compound, system, functional, remark, result
an isolated pair of neutral Ge and Pd atoms, "lowest electronic state found, relative to the separate atoms", scalar-relativistic PBE0, not checked against measurements, E_int at R = 0.7 Å 672.8 eV; E_int at R = 0.8 Å 412.1 eV; E_int at R = 0.9 Å 258.7 eV; E_int at R = 1 Å 163.2 eV; E_int at R = 1.1 Å 101.2 eV; E_int at R = 1.2 Å 61.72 eV
neutral Zr atom interacting with a neutral Mo atom in vacuum, "zero of energy at infinitely separated atoms, lowest electronic state obtained", scalar-relativistic MP2, not checked against measurements, E_int at R = 1.1 Å 108.7 eV; E_int at R = 1.2 Å 63.80 eV; E_int at R = 1.3 Å 35.87 eV
neutral Cu atom interacting with a neutral Lu atom in vacuum, "zero of energy at infinitely separated atoms, lowest electronic state obtained", scalar-relativistic Hartree-Fock, not checked against measurements, E_int at R = 0.8 Å 397.1 eV; E_int at R = 0.9 Å 231.9 eV; E_int at R = 1 Å 140.6 eV; E_int at R = 1.1 Å 87.12 eV; E_int at R = 1.2 Å 54.67 eV; E_int at R = 1.3 Å 34.73 eV
neutral C atom interacting with a neutral Tl atom in vacuum, "zero of energy at infinitely separated atoms, lowest electronic state obtained", scalar-relativistic MP2, "not checked against measurements; lacks spin-orbit coupling, which matters here", E_int at R = 1.4 Å 7.542 eV; E_int at R = 1.5 Å 3.836 eV; E_int at R = 1.6 Å 1.585 eV; E_int at R = 1.8 Å -0.909 eV; E_int at R = 2 Å -2.194 eV
an isolated pair of neutral Zr and Ta atoms, "lowest electronic state found, relative to the separate atoms", scalar-relativistic MP2, "not checked against measurements; lacks spin-orbit coupling, which matters here; far from CCSD(T), as second order isn't enough", E_int at R = 1.4 Å 26.80 eV; E_int at R = 1.5 Å 13.72 eV; E_int at R = 1.6 Å 5.551 eV; E_int at R = 1.8 Å -2.090 eV
neutral Xe atom interacting with a neutral Cs atom in vacuum, "zero of energy at infinitely separated atoms, lowest electronic state obtained", scalar-relativistic r²SCAN, not checked against measurements, E_int at R = 3.75 Å 0.083 eV; E_int at R = 4 Å 0.039 eV
neutral P atom interacting with a neutral Cd atom in vacuum, "zero of energy at infinitely separated atoms, lowest electronic state obtained", scalar-relativistic r²SCAN, not checked against measurements, E_int at R = 0.6 Å 773.1 eV; E_int at R = 0.7 Å 475.2 eV; E_int at R = 0.8 Å 289.9 eV; E_int at R = 0.9 Å 176.4 eV; E_int at R = 1 Å 109.7 eV; E_int at R = 1.1 Å 69.96 eV
an isolated pair of neutral H and Al atoms, "lowest electronic state found, relative to the separate atoms", scalar-relativistic r²SCAN, not checked against measurements, E_int at R = 0.25 Å 216.4 eV; E_int at R = 0.3 Å 149.1 eV; E_int at R = 0.35 Å 108.4 eV; E_int at R = 0.4 Å 82.28 eV; E_int at R = 0.45 Å 64.40 eV; E_int at R = 0.5 Å 51.37 eV
neutral Zr atom interacting with a neutral Sn atom in vacuum, "zero of energy at infinitely separated atoms, lowest electronic state obtained", scalar-relativistic CCSD(T), not checked against measurements, E_int at R = 0.4 Å 5519.3 eV; E_int at R = 0.5 Å 2895.8 eV; E_int at R = 0.6 Å 1676.2 eV; E_int at R = 0.7 Å 995.2 eV; E_int at R = 0.8 Å 591.9 eV; E_int at R = 0.9 Å 365.0 eV
an isolated pair of neutral Rh and Pb atoms, "lowest electronic state found, relative to the separate atoms", scalar-relativistic ωB97M-V, "not checked against measurements; lacks spin-orbit coupling, which matters here", E_int at R = 1.8 Å 6.668 eV; E_int at R = 2 Å 0.631 eV; E_int at R = 2.2 Å -1.539 eV; E_int at R = 2.4 Å -2.205 eV
neutral Fe atom interacting with a neutral Te atom in vacuum, "zero of energy at infinitely separated atoms, lowest electronic state obtained", scalar-relativistic CCSD(T), not checked against measurements, E_int at R = 0.3 Å 8469.6 eV; E_int at R = 0.35 Å 5724.7 eV; E_int at R = 0.4 Å 4006.7 eV; E_int at R = 0.45 Å 2893.5 eV; E_int at R = 0.5 Å 2085.4 eV; E_int at R = 0.6 Å 1115.2 eV
neutral C atom interacting with a neutral In atom in vacuum, "zero of energy at infinitely separated atoms, lowest electronic state obtained", scalar-relativistic LDA, not checked against measurements, E_int at R = 1 Å 45.90 eV; E_int at R = 1.1 Å 28.64 eV; E_int at R = 1.2 Å 17.40 eV; E_int at R = 1.3 Å 9.966 eV; E_int at R = 1.4 Å 5.037 eV; E_int at R = 1.5 Å 1.819 eV